1. monoclinic Cu2GeS3, (001) biaxial strain, ε = +1%: DFT (PBEsol) strain energy E_s 1.715 meV atom⁻¹, average in-plane stress (tensile positive) 1.665 GPa
2. Fe-Co compound FeCo4 (I4/mmm), uniaxially strained by +2% along [100]: MACE-MPA-0 (machine-learned potential) strain energy E_s 1.702 meV atom⁻¹, tension-positive uniaxial stress 2.365 GPa
3. ordered Hf0.4Zr0.6S2, nanosheet, under an in-plane biaxial strain of -1.2%: r2SCAN meta-GGA strain energy E_s 3.364 meV atom⁻¹, mean normal membrane stress (tension positive) -1.218 N/m
4. Al4P2AsSb (Pmm2), uniaxially strained by -1% along [010]: DFT (PBEsol) strain energy E_s 0.799 meV atom⁻¹, tension-positive uniaxial stress -1.082 GPa
5. theta-TaN (P-6m2), +2.4% biaxial strain in the (0001) plane, other dimensions held: MACE-MPA-0 (machine-learned potential) strain energy E_s 36.76 meV atom⁻¹, average in-plane stress (tensile positive) 21.77 GPa
6. K2SeBr6 (Fm-3m), uniaxially strained by +1% along [111]: MACE-MPA-0+D3(BJ) (machine-learned potential) strain energy E_s 0.270 meV atom⁻¹, tension-positive uniaxial stress 0.260 GPa
7. lead zirconium titanium oxide Pb2ZrTiO6 (Pmm2), uniaxially strained by -3% along [010]: DFT (PBEsol) strain energy E_s 6.450 meV atom⁻¹, tension-positive uniaxial stress -4.724 GPa
8. BaCaTi2O6 (Pmm2), +4.5% uniaxial strain along [010]: rigid-ion Morse (force field) (remark: doubtful) strain energy E_s 10.66 meV atom⁻¹, tension-positive uniaxial stress 5.967 GPa
9. copper tin oxide CuSnO2 (P4mm), uniaxially strained by -3% along [100]: DFT-LDA (remark: doubtful) strain energy E_s 6.526 meV atom⁻¹
10. Ag2TaSbO6 (R-3), +3.6% shear strain between [1-100] and [0001]: PET-OMat-S (machine-learned potential) strain energy E_s 3.807 meV atom⁻¹, stress in shear 2.693 GPa
11. barium strontium titanium oxide Ba2SrTi3O9 (Cmm2), -3.6% biaxial strain in (010), no Poisson relaxation: DFT (PBEsol) (remark: doubtful) strain energy E_s 41.23 meV atom⁻¹
12. ordered W0.5Mo0.5Co3 (P-6m2), uniaxially strained by +1% along [0001]: EAM (force field) strain energy E_s 1.005 meV atom⁻¹, tension-positive uniaxial stress 2.631 GPa
13. Pt-Al compound Pt3Al7 (Im-3m), (110) biaxial strain, ε = -3%: MEAM (force field) (remark: doubtful: the cells may differ in a second way, such as a distortion that only some of them made, so their differences needn't come from the stated change) strain energy E_s -100.4 meV atom⁻¹, average in-plane stress (tensile positive) 0.360 GPa
14. Al3AsSb2 (P3m1), +3% biaxial strain in the (11-20) plane: r2SCAN meta-GGA (remark: doubtful: it includes the strain energy of another functional's geometry) strain energy E_s 30.32 meV atom⁻¹
15. indium gallium aluminum arsenide In2Ga2AlAs5 (R3m), uniaxially strained by +1% along [11-20]: DFT (PBEsol) strain energy E_s 0.626 meV atom⁻¹, tension-positive uniaxial stress 0.852 GPa
16. copper zinc tin sulfide Cu2ZnSnS4 (I-42m), +1.6% [001] uniaxial strain, lateral dimensions fixed: DFT (PBEsol) strain energy E_s 1.406 meV atom⁻¹, tension-positive uniaxial stress 1.643 GPa
17. titanium silicide TiSi (Cmmm), -2.4% [001] uniaxial strain, lateral dimensions fixed: PET-MAD-S 1.6 (machine-learned potential) strain energy E_s 7.514 meV atom⁻¹, tension-positive uniaxial stress -7.112 GPa
18. Si (I-43m), +3.6% uniaxial strain along [001]: Stillinger-Weber (force field) strain energy E_s 9.241 meV atom⁻¹, tension-positive uniaxial stress 3.583 GPa
19. ε-Lu2S3, uniaxially strained by -1% along [11-20]: SevenNet-0 (machine-learned potential) strain energy E_s 0.492 meV atom⁻¹, tension-positive uniaxial stress -0.664 GPa
20. h-BN (P63/mmc), +3% uniaxial strain along [1-100], other dimensions held: GFN1-xTB (tight binding) strain energy E_s 20.62 meV atom⁻¹, tension-positive uniaxial stress 23.32 GPa
21. gallium aluminum arsenide Ga5AlAs6 (Cm), (001) biaxial strain, ε = -0.75%: MACE-MPA-0+D3(BJ) (machine-learned potential) strain energy E_s 1.288 meV atom⁻¹, average in-plane stress (tensile positive) -1.224 GPa
22. ordered SnSe1.25S0.75 (Cm), (010) biaxial strain, ε = -1%: r2SCAN meta-GGA strain energy E_s 1.635 meV atom⁻¹, average in-plane stress (tensile positive) -0.936 GPa
23. kieserite-type MgH2SeO5 (C2/c), -1.5% uniaxial strain along [010]: PET-OMat-S (machine-learned potential) strain energy E_s 0.441 meV atom⁻¹, tension-positive uniaxial stress -0.854 GPa
24. ordered W0.5Mo0.5S2 (P-6m2), (0001) biaxial strain, ε = +0.75%: PBE+D3(BJ) strain energy E_s 1.759 meV atom⁻¹, average in-plane stress (tensile positive) 2.134 GPa
25. tungsten sulfide WS2, nanosheet, uniaxial strain of +1% in the sheet plane, transverse to the shortest primitive vector: r2SCAN meta-GGA strain energy E_s 1.236 meV atom⁻¹, uniaxial stress (tension positive) 1.439 N/m
26. Fe-Co-Pd-Ni compound Fe4CoPdNi2 (Amm2), +4.5% biaxial strain in (001), no Poisson relaxation: EAM (force field) strain energy E_s 41.39 meV atom⁻¹, average in-plane stress (tensile positive) 11.31 GPa
27. ordered Hf0.5Zr0.5O2 (P2_1), (010) biaxial strain, ε = +3%: MACE-MPA-0 (machine-learned potential) strain energy E_s 23.75 meV atom⁻¹, average in-plane stress (tensile positive) 9.002 GPa
28. CuAl2O2S2 (Imma), uniaxially strained by +0.5% along [010]: SevenNet-l3i5 (machine-learned potential) strain energy E_s 0.084 meV atom⁻¹, tension-positive uniaxial stress 0.399 GPa
29. TiSi2O6 (C222), (100) biaxial strain, ε = -1.5%: rigid-ion Morse (force field) strain energy E_s 3.756 meV atom⁻¹, average in-plane stress (tensile positive) -2.582 GPa
30. NbW2Mo (Pm), -0.75% uniaxial strain along [100]: PET-MAD-S 1.6 (machine-learned potential) strain energy E_s 0.714 meV atom⁻¹, tension-positive uniaxial stress -1.889 GPa
31. zinc-blende InAs (F-43m), -1% biaxial strain in the (001) plane: SevenNet-l3i5+D3(BJ) (machine-learned potential) strain energy E_s 1.171 meV atom⁻¹, average in-plane stress (tensile positive) -0.660 GPa
32. Pb2SnSSe2 (Immm), uniaxially strained by +0.75% along [100]: PET-OMat-S (machine-learned potential) strain energy E_s 0.219 meV atom⁻¹, tension-positive uniaxial stress 0.331 GPa